Computed values

## double perovskite BYNO, +2.4% (001) biaxial strain, out-of-plane dimension fixed
PET-OMAD-S (machine-learned potential) results
lowest optical phonon at the zone centre (negative if imaginary): -79.16 cm⁻¹

## GaInCr2O8 (P-3m1)
r²SCAN results
lowest optical phonon at the zone centre (negative if imaginary): -58.04 cm⁻¹

## Sn4N2TeSe (P-6m2)
PET-MAD-S 1.6 (machine-learned potential) results
lowest optical phonon at the zone centre (negative if imaginary): -75.26 cm⁻¹

## ZrV2NiSi2 (R-3m)
SevenNet-l3i5 (machine-learned potential) results
remark: doubtful: it relaxed to a cell whose proportions differ from the given one's by over 8%
lowest optical phonon at the zone centre (negative if imaginary): 121.9 cm⁻¹

## NbAgSi2 (P4/nmm)
PET-OMat-S (machine-learned potential) results
lowest optical phonon at the zone centre (negative if imaginary): -39.03 cm⁻¹

## Mg2IrO4 (P2/m)
GGA-PBEsol results
remark: doubtful
lowest optical phonon at the zone centre (negative if imaginary): 96.84 cm⁻¹

## MgNi2Al (P63/mmc)
EAM (force field) results
lowest optical phonon at the zone centre (negative if imaginary): 100.7 cm⁻¹

## MgCu2SnTe4 (Amm2)
SevenNet-l3i5 (machine-learned potential) results
lowest optical phonon at the zone centre (negative if imaginary): 28.57 cm⁻¹